Compound & Space group & Case & Functional & Remark & Result \\
\hline
Fe2NiGa & F-43m & on the lattice of Fe2NiSi & PBEsol & - & electronic DOS in a window of about ±0.2 eV centered on the Fermi energy 0.618 states/eV per atom; average electron speed at the Fermi level 3.339 10⁵ m/s; near-E$_{F}$ spin polarization -21.29 %; maximum site-projected spin moment 2.562 μB \\
Mo$_{4}$C$_{3}$ & I4/mmm, No. 139 & - & HSE06 & - & electronic DOS in a window of about ±0.2 eV centered on the Fermi energy 0.377 states/eV per atom \\
CoIr$_{4}$ & R$\bar{3}$m, No. 166 & - & r2SCAN & - & electronic DOS in a window of about ±0.2 eV centered on the Fermi energy 0.922 states/eV per atom; near-E$_{F}$ spin polarization -16.05 %; maximum site-projected spin moment 1.959 μB \\
WMoRh2 & P4/mmm & - & PET-OMAD-S (machine-learned potential) & - & Voigt–Reuss–Hill shear modulus 141.4 GPa; E$_{VRH}$ 360.2 GPa; elastic constant C$_{11}$ 537.2 GPa; elastic constant C$_{12}$ 83.94 GPa; elastic constant C$_{13}$ 170.5 GPa; elastic constant C$_{33}$ 462.6 GPa \\
Cu$_{2}$GeS$_{2}$Se & Imm2, No. 44 & -0.5% isotropic strain within the (001) plane & PBEsol & - & mean atomic volume 18.9 Å^3/atom \\
Ni$_{2}$Ge & P6$_{3}$/mmc, No. 194 & +2% isotropic strain within the (0001) plane & r2SCAN & without LO-TO splitting & highest Γ-point phonon frequency 271 cm⁻¹ \\
ZrLiRbF$_{6}$ & P312, No. 149 & - & HSE06 & - & mean atomic volume 17.6 Å^3/atom \\
InTi$_{2}$C & P6$_{3}$/mmc, No. 194 & - & PBEsol+DMFT & - & highest long-lived on-site d-electron moment in the paramagnetic (PM) phase 0.051 μB; maximum instantaneous local moment of a d shell 1.564 μB; m*/m$_{band}$ 1.140 \\